Q: What does PBEsol give for the band of the antisymmetric Mo-Cl stretch of Cl bonded to Mo (one mode per cell) at the reacting site after the step O-MoCl4* + H2O + H2O → O-MoCl3(OH)* + HCl + H2O (earlier: MoCl5 binds at O-H and loses Cl as HCl) on (101)-oriented alpha-cristobalite SiO2 with 4.9 Q3 Si-OH surface sites per nm² (simulation cell of 1.6 nm²) (remark: the product may have lower forms)?
A: The average length of the bonds undergoing the stretching vibration is 2.293 Å.

Task: estimate the rev-vdW-DF2 result for the band of the Si-Cl stretch of Cl bonded to Si (mixed with the motion of the slab's own bonds; one mode per cell) at the reacting site after the step SiHCl3(g) → SiHCl2* + Cl* (at two bonded surface atoms (bare Si and bare Si)) on otherwise hydrogen-terminated Si(110) surface (simulation cell of 1.3 nm²) (remark: the product may have lower forms).
Answer: average length of the bonds undergoing the stretching vibration 2.105 Å